Simulation summary

r2SCAN meta-GGA predicts that the calcium cerium phosphide CaCe3P4 [Cmmm] has a plasma frequency of 0.64 eV, an RMS Fermi velocity of 0.48 ×10⁵ m/s, a ρλ of 85.0 ×10⁻¹⁶ Ω m², a lowest plasma frequency ωp of 0.54 eV, an ωp,max of 0.72 eV and an electrical resistivity times electron mean free path (ρ·λ) for transport along the best axis of 66.0 ×10⁻¹⁶ Ω m².
r2SCAN meta-GGA gives Al2CNY6 [Fm-3m] a N 2p orbital occupancy per atom of 4.2 and a barycentre of the filled part of the N 2p band referenced to the Fermi energy of -3.79 eV.
r2SCAN meta-GGA gives intermetallic Mg3AgGa [C2/m] a crystallographic density Dx of 4.33 g/cc.
r2SCAN meta-GGA predicts that intermetallic MgIn2Ga2 [P4/mbm] has an electric field gradient Vzz at Mg of 1.33 ×10²¹ V/m², a magnesium electric field gradient (EFG) asymmetry parameter of 0.00, a magnitude of the Mg quadrupole coupling constant of 6.39 MHz, a highest NQR transition frequency for Mg of 1.92 MHz, an electric field gradient Vzz at In of -4.10 ×10²¹ V/m² and an indium electric field gradient (EFG) asymmetry parameter of 0.79.